r²SCAN predicts that CaPdNpSe₃ (#11) has a saturation magnetization of 0.28 T and a spin polarisation at the Fermi level of 78 %.

r²SCAN gives SrPd2GeSi (I4mm) a spectral width of the indefinite-permittivity range of 0.00 eV and an interband ε2 averaged over 800–2500 nm of 23.

r2SCAN shifted to the HSE06 gap + spin-orbit coupling gives Sr₃PtSb₂ (#62) a theoretical energy difference ΔE (absorption onset minus band gap) of 0.15 eV, a direct absorption onset at α = 10 μm⁻¹ of 1.39 eV, an α at 589 nm (direct transitions only) of 27 per μm and a theoretical maximum power conversion efficiency of a 0.5 μm thick solar cell from direct absorption of 9.5 %.

r²SCAN gives Na₂AuH₅ (#107) an energy separation ΔE to the next valence band of 2.78 eV.

r2SCAN+rVV10 predicts that NaInGe₂Cl₈ (#2) has an electric field gradient (EFG) Vzz at sodium nuclei of -0.67 ×10²¹ V/m², a η of the EFG at Na of 0.36, a magnitude of the Na quadrupole coupling constant of 1.69 MHz, a highest-frequency Na NQR line of 0.865 MHz, an electric field gradient (EFG) Vzz at indium nuclei of -10.5 ×10²¹ V/m² and a η of the EFG at In of 0.27.

r²SCAN gives Sr₂Pt₆GeP (#59) a worst-axis ρ0λ of 28.2 ×10⁻¹⁶ Ω m².

r²SCAN gives Cu₂Au₃Zn₂ (#12) a bulk modulus B0 of 134 GPa.

r²SCAN predicts that CaAu₄Si (#63) has an average volume of calcium atoms by Bader partitioning of 13.0 Å³, an average volume of gold atoms by Bader partitioning of 22.3 Å³ and an average volume of silicon atoms by Bader partitioning of 12.6 Å³.

r2SCAN+rVV10 gives PtGeF₆ (#12) a formation energy per atom of -2.02 eV/atom.

r²SCAN gives ZrNiSi (#62) a C44 of 123 GPa, a C55 of 111 GPa and a C66 of 127 GPa.

r²SCAN gives NiPd₅Pt₆ (#71) a DOS(EF) (with SOC) of 1.30 per eV per atom.

r²SCAN predicts that Ba₄PbTi₃O₁₂ (#229) has a η of the EFG at Ti of 0.00, a magnitude of the Ti quadrupole coupling constant of 16.6 MHz and a highest-frequency Ti NQR line of 3.57 MHz.

r²SCAN gives YPt₃As (#107) an Im ε_inter at ħω = 0.5 eV of 26, an Im ε_inter at ħω = 0.75 eV of 27, an Im ε_inter at ħω = 1 eV of 36, an Im ε_inter at ħω = 1.25 eV of 30, an Im ε_inter at ħω = 1.5 eV of 28 and an Im ε_inter at ħω = 2 eV of 15.

r²SCAN predicts that Sr2Pd6Sb (C2/m) has a DOS(EF) (with SOC) of 0.50 per eV per atom.

r²SCAN gives Nb₂CuC MAX phase an average QTAIM charge of Nb of 1.34 e, an average QTAIM charge of Cu of -0.80 e and an average QTAIM charge of C of -1.89 e.

r²SCAN gives LaPt₃Si₂ (#12) a R(450 nm) of 40 %, a R(550 nm) of 52 %, a R(633 nm) of 56 % and a R(650 nm) of 57 %.

r²SCAN predicts that Ba₃In₂O₆ (#139) has a C11 of 149 GPa, a C12 of 108 GPa, a C13 of 59.2 GPa, a C33 of 159 GPa, a C44 of 41.0 GPa and a C66 of 68.2 GPa.

r²SCAN predicts that CsAsIF3 (C2/m) has an electron effective mass at 10° from the c axis of 0.72 mₑ, a conduction-band effective mass along b of 0.92 mₑ and a me* (10° from a*) of 4.2 mₑ.

r²SCAN gives Tb₂InGe₂ (#127) a R(450 nm) of 53 %, a R(550 nm) of 51 %, a R(633 nm) of 58 % and a R(650 nm) of 58 %.

r²SCAN predicts that Y₅Sn₂Ge₂ (#64) has a L* (CIELAB colour) of 71, an a* of 1, a b* of 4 and a chroma (C*ab) of 4.

r²SCAN gives LaVSi3 (P63/mmc) a C11 of 242 GPa, a C12 of 65.0 GPa, a C13 of 31.3 GPa, a C33 of 162 GPa and a C44 of 74.1 GPa.

r²SCAN gives Zr₂PtGe₂ (#127) a volume of 17.8 A^3/atom.

r²SCAN gives hP12-WB2 (P63/mmc) a number of 5d electrons per tungsten atom in filled states of 4.9, a centre of gravity of the occupied W 5d states with respect to the Fermi energy of -4.43 eV, a number of 2p electrons per boron atom in filled states of 2.5 and a centre of gravity of the occupied B 2p states with respect to the Fermi energy of -6.30 eV.

r²SCAN gives Sc₄Ru₂CuSn (#166) a magnitude of the Cu quadrupole coupling constant of 3.68 MHz, a highest-frequency Cu NQR line of 1.84 MHz and an electric field gradient (EFG) Vzz at tin nuclei of 0.01 ×10²¹ V/m².